Computed values

harmonic transition-state theory on r2SCAN+rVV10//rev-vdW-DF2 run on cyclo[CH(O)CH2CH2CHCHCH2CH2CH]* → cod* + O* on Ir(211), cod: 1,5-cyclooctadiene (remark: the same calculation in rev-vdW-DF2 missed its lab check on barriers) finished: 200 °C forward rate constant, log10(k/s⁻¹) = 3.4, 300 °C forward rate constant, log10(k/s⁻¹) = 5.2, 400 °C forward rate constant, log10(k/s⁻¹) = 6.5, log10(k_rev/s⁻¹) at 300 °C, per site at unit coverages = -4.8
HSE06 run on Si, Si self-interstitial, charge -1, spin 1/2, about C2v symmetry, nucleus: Si with 4 Si at 2.29 to 2.46 Å, part of the defect and with the most spin, mean of 2 alike (remark: probably depends on the cell's size; sensitive to the k-mesh; the isotropic part lacks core polarization) finished: isotropic hyperfine constant a(²⁹Si) = -13.2 MHz, A_dip(²⁹Si) (A∥ = A_iso + 2A_dip) = -16.9 MHz
optB88-vdW//rev-vdW-DF2 run on the reaction Rh(EtCp)(CO)* → Rh(EtCp)* + CO* on Rh(111) (remark: the same calculation in rev-vdW-DF2 missed its lab check) finished: E_a from the adsorbed reactant = 0.10 eV
CCSD(T)//ωB97X-D3(BJ) run on PCl3 + O channel of gas-phase POCl3 dissociation (remark: not checked against measurements) finished: BDE at 0 K = 5.25 eV
transition-state theory on rev-vdW-DF2//r2SCAN+rVV10 run on a-HfO2 (6.7 OH/nm²), tetrakis(ethylmethylamido)hafnium adsorbed on a full inhibitor layer of trimethoxy(propyl)silane (bound by Si(nPr)(OMe)3 + H* → SiC5H13O2* + CH4O; 2.5 per nm²), less one molecule per cell,, lateral cell area 1.19 nm², under 10 Pa of gas (remark: not checked against measurements; crowded by its periodic images; one patch of a glass that a learned potential made; with estimated vibrations) finished: lg θ_eq for molecular adsorption at 250 °C, with no reactions considered = -9.0
HSE06 ΔSCF on r2SCAN geometries run on amorphous Ga2O3, Ga atom (with a share of the trapped electrons; neighbours O at 1.86, 1.90 and 1.98 Å; nearest metal Ga at 2.40 Å; 2.73 Å from the defect) at interstitial H (charge -1; as a hydroxyl; nearest metals Ga at 2.5 Å, Ga at 2.5 Å, Ga at 2.6 Å, Ga at 2.7 Å and Ga at 2.7 Å) (remark: not checked against measurements; a learned potential made the glass; metals trap two of the electrons, and in HSE06 such forms are almost never as stable as charge +1; includes a lasting rearrangement of the glass; without the cell's charged background, about 0.2 eV higher per unit of positive charge) finished: Ga 2p binding energy relative to the average for gallium in the defect-free film = -0.43 eV
r²SCAN run on amorphous InGaZnO4 quenched at 270 K/ps, Ga atom (bonded to 4 O at 1.79 to 1.87 Å), pristine structure from quench run 4 (remark: such values missed their lab check; a learned potential made the glass) finished: ⁷¹Ga quadrupolar coupling constant C_Q = -17.2 MHz, quadrupolar asymmetry parameter η_Q = 0.61
r2SCAN+rVV10 run on monoclinic ZrO2 (P21/c), epitaxially strained to the (001) plane of the polar phase at -2% biaxial strain, in its own lowest-energy orientation finished: crystal density = 6.017 g/cm³, effective polar-mode frequency = 369 cm-1